compound, space group, case, theory, remark, result, experiment
Zn4Au6NbTa, #123, superlattice with a 1 + 1 repeat, LDA, -, DOS within ~0.4 eV of EF 0.418 states/eV per atom, -
IrGaV6, #200, superlattice with a 1 + 1 repeat, LDA, -, DOS within ~0.4 eV of EF 0.983 states/eV per atom, -
CoLaSiP, #129, -, HISS, "doubtful: the cells may be in different spin or electronic states, so their differences needn't come from the stated change", DOS within ~0.4 eV of EF 0.303 states/eV per atom; spin polarization near EF 21.35 %; maximum spin magnetic moment on a single atom 0.846 μB, -
Ta4InGa, C2/m, -, r2SCAN, -, DOS within ~0.4 eV of EF 0.729 states/eV per atom, -
Sc4Ru2LiCu, P4/mmm, 1 + 1 superlattice, r2SCAN+SOC, -, DOS within ~0.4 eV of EF 0.570 states/eV per atom, -
RuCo, Pmma, -, r2SCAN, -, DOS within ~0.4 eV of EF 1.069 states/eV per atom; spin polarization near EF 2.49 %; maximum spin magnetic moment on a single atom 1.532 μB, -
Mn2WCrTi2, #99, superlattice with a 1 + 1 repeat, PBEsol, -, DOS within ~0.4 eV of EF 0.593 states/eV per atom, -
Pd3Co, #139, -, r2SCAN, -, DOS within ~0.4 eV of EF 0.962 states/eV per atom; spin polarization near EF -46.75 %; maximum spin magnetic moment on a single atom 2.343 μB, "Pd3Co (phase not stated): ordered moment 2 μB (for Co, neutron diffraction)"
delta-SnAu, #194, -, HSE06, -, DOS within ~0.4 eV of EF 0.299 states/eV per atom, -
W4TaZrHf2Si4, #39, superlattice with a 2 + 2 repeat, HSE06, -, DOS within ~0.4 eV of EF 0.506 states/eV per atom, -
Pb2Ir, #225, -, mBEEF, -, DOS within ~0.4 eV of EF 0.419 states/eV per atom, -
PbAgLa, #186, -, WC, -, DOS within ~0.4 eV of EF 0.266 states/eV per atom, -
AuCuTi, #191, superlattice with a 1 + 1 repeat, r2SCAN, -, DOS within ~0.4 eV of EF 0.693 states/eV per atom, -
ZrCo2Ge2, #139, -, r2SCAN, -, DOS within ~0.4 eV of EF 0.612 states/eV per atom, -
Zn2CrWN4, P3m1, 1 + 1 superlattice, r2SCAN, -, DOS within ~0.4 eV of EF 0.118 states/eV per atom, -
rock-salt ZnS, Fm-3m, -, TPSS, -, DOS within ~0.4 eV of EF 0.214 states/eV per atom, -
Ni6SiGe, #225, superlattice with a 1 + 1 repeat, LAK, -, DOS within ~0.4 eV of EF 0.673 states/eV per atom, -
Au2SrBaSi2, #187, superlattice with a 3 + 3 repeat, r2SCAN, -, DOS within ~0.4 eV of EF 0.556 states/eV per atom, -
Hf4GaGe, P4/nbm, 1 + 1 superlattice, rMS-RPBEl, -, DOS within ~0.4 eV of EF 0.726 states/eV per atom, -
A15 PtV3, #223, -, PBEsol, -, DOS within ~0.4 eV of EF 1.226 states/eV per atom, -
BiAl3Te2, #139, -, BEEF-vdW, -, DOS within ~0.4 eV of EF 0.341 states/eV per atom, -
Pt4La, #139, -, r2SCAN, -, DOS within ~0.4 eV of EF 1.024 states/eV per atom, -
YZrCoNiAl, Pmm2, 2 + 2 superlattice, r2SCAN, -, DOS within ~0.4 eV of EF 0.893 states/eV per atom, -
Pt2B, #123, -, HSE06, -, DOS within ~0.4 eV of EF 0.225 states/eV per atom, -